Simulation summary

W₃Zr₂Si₄ (No. 62) by r2SCAN -> current spin polarisation (positive for majority spin) 0.00 %, smallest principal plasma frequency 1.91 eV, maximum plasma frequency over all directions 3.24 eV, bulk resistivity times mean free path, ρ_0λ 22.8 10⁻¹⁶ Ω m², minimum ρλ over the transport axes 14.9 10⁻¹⁶ Ω m², worst-axis ρλ product 40.2 10⁻¹⁶ Ω m²
LiIrGa2 (Fm-3m), (110) surface by r2SCAN -> work function 4.33 eV
(202̄1) Zr₃O surface (No. 182) by r2SCAN -> γ_surf 1.96 J m-2
(1 1 2) GaZn₃Ti₄ surface (No. 47) by r2SCAN -> work function 4.34 eV
(1 0 0) GaSrAsO surface (No. 63) by r²SCAN+rVV10 (remark: the crystal distorts in a learned potential) -> semilocal ionisation potential IP = E_vac − E_V 3.59 eV, semilocal EA 2.97 eV
Ti₂SiAs₃ (No. 115) by r2SCAN -> mean atomic volume 16.1 Å³/atom
ZrCu₂Tl₂Te₄ (No. 12) by r²SCAN+rVV10 -> density 7.67 g cm⁻³, formation energy with respect to competing phases 13 meV per atom, cohesive energy 3.73 eV atom⁻¹
Nb₃Te₄Se₂ (No. 12) by r²SCAN+rVV10, harmonic -> lowest Γ-point optical phonon frequency (r2SCAN, negative if imaginary) 65 cm-1, r2SCAN wavenumber of the highest optical mode at Γ excluding the non-analytical term 280 cm-1, lowest r2SCAN phonon frequency at zone-boundary points q = G/2 (negative if imaginary) 26 cm-1, frequency of the leading phonon instability in r²SCAN (negative, 0 if no mode is unstable) 0 cm-1, highest phonon frequency calculated with r2SCAN 289 cm-1, r²SCAN mean phonon frequency 149 cm-1
MgNa₂GeO₄ (No. 7) by r2SCAN -> net magnetization 0.00 Bohr magnetons per atom
(2 1 1) Pb₂Pt surface (No. 140) by r²SCAN+rVV10 -> γ_surf 0.64 J m-2
Lu₂S₃ (No. 70), spin polarization neglected by r2SCAN -> density 6.16 g cm⁻³, cohesive energy 5.83 eV atom⁻¹; vs observed: Lu2S3 (corundum, R-3c): density 6.26 g/cm³
Cu₃NaO₂ (No. 72) by r²SCANh -> calculated band gap 1.99 eV
TbNi4Si (Cmmm), (130) surface, no spin by r2SCAN -> work function 4.26 eV
Ga₂AgLiS₄ (No. 82) by r²SCAN+rVV10 -> net magnetization 0.00 Bohr magnetons per atom
La2Cu2Ag (Cmmm) by r2SCAN -> net magnetization 0.00 Bohr magnetons per atom
SnAlTi₆ (No. 187) by r²SCAN+rVV10 -> mean atomic volume 17.1 Å³/atom
(0 0 1) TcTi₃ surface (No. 71) by r2SCAN -> γ_surf 2.44 J m-2
Sr₂CaB₂O₆ (No. 15) by HSE06 -> net magnetization 0.00 Bohr magnetons per atom
skutterudite Co₄KSb₁₂ by r²SCAN+rVV10 -> formation energy per atom -0.19 eV atom⁻¹
InCu₂Zr₂ (No. 136) by r2SCAN -> density 7.90 g cm⁻³, formation energy with respect to competing phases -61 meV per atom, cohesive energy 4.65 eV atom⁻¹, DOS(E_F) 0.40 per eV per atom
Y2Cu2Sn (Cmmm) by r2SCAN -> average vacancy-set energy 1.53 eV
Mg₆SrSi₂ (No. 123) by r2SCAN -> net magnetization 0.00 Bohr magnetons per atom
(0 1 0) Al₂Mg₃Ge₃ surface (No. 62) by r2SCAN -> γ_surf 0.78 J m-2
In₂TeO₆ (No. 150) by G0W0 with spin-orbit coupling -> calculated band gap 3.61 eV